{"formula": "tetragonal AlAuS₂", "sg": "P4₂/m", "xc": "PET-OMat-S (machine-learned potential)", "average volume per atom [A^3/atom]": 29.4}
{"formula": "L12 Cu₃Pd", "sg": "Pm-3m", "case": "+1.5% strain along [110], no Poisson relaxation", "xc": "DFT-PBEsol", "energy relative to the unstrained structure [meV atom⁻¹]": 2.004, "uniaxial tensile stress (negative in compression) [GPa]": 3.805}